With r2SCAN on r2SCAN+rVV10 geometries, we obtain for a c-HfO2 (100) slab in vacuum (Fm-3m, 6 cation layers) (25 Å² surface cell, 2 H2O added to each of the top and bottom faces) (remark: the same calculation in r2SCAN+rVV10 missed its lab check; the film left that phase as it relaxed, and what it became depends on the search; the bare film was held to its symmetry) an integral adsorption energy per H2O, starting from the uncovered film (negative for exothermic uptake) of -2.637 eV.
Calculations on a T-phase (P42/nmc) Hf0.5Zr0.5O2 (100) film with 8 layers of metal ions and vacuum on both sides (hkl for a 3.6 × 3.6 × 5.2 Å cell, Hf/Zr planes alternating, 1 × (O → NH) per face per 37 Å²) with PBEsol on r2SCAN+rVV10 geometries (remark: not checked against measurements; the bare film is only metastable; it may have no barrier to the lower form; only metastable) yield an energy of reaction of the bare film with NH3 to release H2O, per O replaced by NH (exothermic if negative) of 0.721 eV.